We ran r2SCAN, quasi-harmonic to first order on CaZr4As5 (space group R-3m) and found that its average linear CTE at 300 K (r2SCAN) is 10.2 ppm/K, its mean linear CTE (300–1000 K, r2SCAN) is 10.7 ppm/K, its r2SCAN Grüneisen parameter γ at 300 K is 1.68 and its r2SCAN thermal pressure coefficient at 300 K is 3.10 MPa/K.

When HfMoTc2 (space group Fm-3m, no. 225) is calculated with DFT-r2SCAN, the intrinsic resistivity at 300 K is 14.8 μΩ-cm.

We ran DFT-r2SCAN on the (321) surface of MoTc4Si3 (space group I4/mcm) and found that its E_surf is 2.47 J/m^2.

When CdIr2Te4 (space group Fd-3m, no. 227) is calculated with DFT-r2SCAN, the crystallographic density Dx is 8.90 g/cm³, the energy above the lowest-energy combination of other phases is 30 meV atom⁻¹ and the cohesive energy of the solid is 3.84 eV per atom.

We ran r2SCAN+rVV10 on CuCl2 (space group Pnma, no. 62) and found that its frequency of the highest optical mode at q = 0 neglecting LO–TO splitting is 313 1/cm, its frequency of the most intense IR-active mode is 276 1/cm, its fraction of the total IR intensity in the strongest line is 67 %, its IR intensity of the strongest mode is 195 km/mol per formula unit and its summed intensity of all IR-active modes per unit volume is 4.64 km/mol per Å³.

We ran DFT-r2SCAN on Sr2ZrTi(BO3)4 (space group R-3, no. 148) and found that its crystallographic density Dx is 3.88 g/cm³, its energy above the lowest-energy combination of other phases is 13 meV atom⁻¹ and its cohesive energy of the solid is 6.75 eV per atom.

We ran DFT-r2SCAN on K2Na5F (space group P-3m1) and found that its intrinsic resistivity at 300 K is 6.7 μΩ-cm.

We ran r2SCAN+rVV10 on Li2Ca3Ge2Te4Se2 (space group R-3m) and found that its ε(0) is 42.2.